Computed values

| compound | symmetry | case | method | frequency of the lowest Γ-point optical mode (negative values denote imaginary frequencies) [cm⁻¹] |
|---|---|---|---|---|
| Rh4NiAl5 | P4/mmm | - | PET-OMat-S (machine-learned potential) | 76.94 |
| PdNi2 | C2/m | - | EAM (force field) | 125.5 |
| MgMoF6 | P63/mmc | - | PET-OMat-S (machine-learned potential) | -251.2 |
| Ru2Pt4CoCu | C222 | - | GGA-PBEsol | 87.13 |
| ordered InTe0.5Se0.5 | P-6m2 | - | PET-OMat-S+D3(BJ) (machine-learned potential) | 17.49 |
| Hf2TaTe6 | C2/m | - | rVV10 | 45.32 |
| sodium antimonate (NaSbO3) | Cmcm | - | GGA-PBEsol | -104.1 |
| Ba4Co | Pm-3m | - | HSE | 36.15 |
| AsSeBr | P63mc | - | PET-OMAD-S+D3(BJ) (machine-learned potential) | 30.73 |
| W4GaTe4Se4 | F-43m | - | SevenNet-0 (machine-learned potential) | 34.50 |
| Y2W | I4/mmm | at 8 GPa | HSE | 124.5 |
| WZn12 | Im-3 | - | PET-OMat-S (machine-learned potential) | 33.86 |
| Ta6FeSb2 | P-62m | - | MACE-MPA-0 (machine-learned potential) | 53.12 |
| CdZnGeO4 | P2/m | - | MACE-MPA-0 (machine-learned potential) | 72.11 |
| PbBeSTe | I-4m2 | - | SevenNet-l3i5 (machine-learned potential) | -334.0 |
| In2Bi | Fm-3m | - | PET-OMat-S (machine-learned potential) | 81.50 |